## adsorbate-free CaO(100), reaction CaCl2(py)* + 2 H* (on O) → Ca vacancy holding 2 H + CaCl2(py)(g) (py = pyridine) at a top Ca atom (originally bonded to 5 O), simulation cell with a 1.37 nm² cross-section parallel to the surface
HSE06-D3(BJ)//r²SCAN+rVV10 results
remark: not checked against measurements; a state may be metastable
energy cost of releasing the etch product from the surface into the gas phase: 4.70 eV

## (100) surface of HfF4, reaction Hf(CH3CN)2* + 4 F* → Hf vacancy + HfF4(CH3CN)2(g) at a top Hf atom (originally bonded to 6 F), simulation cell with a 1.52 nm² cross-section parallel to the surface
ωB97M-V//r²SCAN+rVV10 results
remark: not checked against measurements; a state may be metastable
energy cost of releasing the etch product from the surface into the gas phase: 5.11 eV

## fluorinated monoclinic ZrO2(-111) surface at a F coverage of 18.0 nm⁻², reaction Zr(CH3)* + 3 F* → Zr vacancy + ZrF3(CH3)(g) at a top Zr atom (originally bonded to 6 F; already out on the surface, 6.4 Å from its lattice site), after surface restructuring, in a cell of 1.33 nm²
ωB97M-V//r²SCAN+rVV10 results
remark: not checked against measurements; includes a rearrangement of the surface; the surface has many rebuilt forms, and lower ones may exist; the surface is metastable, as it has a lower form
energy cost of releasing the etch product from the surface into the gas phase: 2.52 eV

## 6-coordinate surface site on α-AlF3(01-12), reaction Al(CH3COO)2* + F* → Al vacancy + AlF(CH3COO)2(g) at a top Al atom (originally bonded to 6 F), simulation cell with a 1.92 nm² cross-section parallel to the surface
ωB97M-V//r²SCAN+rVV10 results
remark: not checked against measurements; a state may be metastable
energy cost of releasing the etch product from the surface into the gas phase: 6.84 eV

## (110) surface of CuCl, reaction Cu(CF3COO)* → Cu vacancy + Cu(CF3COO)(g) at a top Cu atom (originally bonded to 3 Cl), simulation cell with a 1.60 nm² cross-section parallel to the surface
RPBE//r²SCAN+rVV10 results
remark: not checked against measurements; the whole slab distorted, so it may not be the real surface
energy cost of releasing the etch product from the surface into the gas phase: 1.28 eV

## amorphous ZrF4, reaction Zr(hfac)3* + F* → Zr vacancy + ZrF(hfac)3(g) at a top Zr atom (originally bonded to 6 F), 1.39 nm² cell
HSE06-D3(BJ)//r²SCAN+rVV10 results
remark: not checked against measurements; a state may be metastable; crowded by its periodic images; one site of one small amorphous model
energy cost of releasing the etch product from the surface into the gas phase: 1.89 eV

## (10-14) surface of MnCl2, reaction Mn(NMe3)2* + 2 Cl* → Mn vacancy + MnCl2(NMe3)2(g) at a top Mn atom (originally bonded to 5 Cl), simulation cell with a 1.58 nm² cross-section parallel to the surface
RPBE//r²SCAN+rVV10 results
remark: not checked against measurements; a state may be metastable
energy cost of releasing the etch product from the surface into the gas phase: -0.28 eV

## (111) surface of CaF2, reaction Ca(HCOO)2* → Ca vacancy + Ca(HCOO)2(g) at a top Ca atom (originally bonded to 7 F), simulation cell with a 1.52 nm² cross-section parallel to the surface
RPBE//r²SCAN+rVV10 results
remark: not checked against measurements
energy cost of releasing the etch product from the surface into the gas phase: 3.27 eV

## GaF3(01-12) with one added GaF3 unit, reaction Ga(OCH3)2* + F* → GaF(OCH3)2(g) at the added Ga atom (originally bonded to 6 F), simulation cell with a 2.01 nm² cross-section parallel to the surface
rev-vdW-DF2//r²SCAN+rVV10 results
remark: not checked against measurements
energy cost of releasing the etch product from the surface into the gas phase: 3.21 eV

## ScF3(100) at its sixfold site, reaction Sc(NMe2)2* + F* → Sc vacancy + ScF(NMe2)2(g) at a top Sc atom (originally bonded to 6 F), 1.62 nm² cell
RPBE//r²SCAN+rVV10 results
remark: not checked against measurements; a state may be metastable; includes a rearrangement of the surface; the vacancy's form may be peculiar to r2SCAN+rVV10
energy cost of releasing the etch product from the surface into the gas phase: 3.08 eV

## (10-10) surface of LaCl3, reaction La(tfac)3* → La vacancy + La(tfac)3(g) (tfac = trifluoroacetylacetonate) at a top La atom (originally bonded to 8 Cl), simulation cell with a 1.96 nm² cross-section parallel to the surface
HSE06-D3(BJ)//r²SCAN+rVV10 results
remark: not checked against measurements
energy cost of releasing the etch product from the surface into the gas phase: 4.13 eV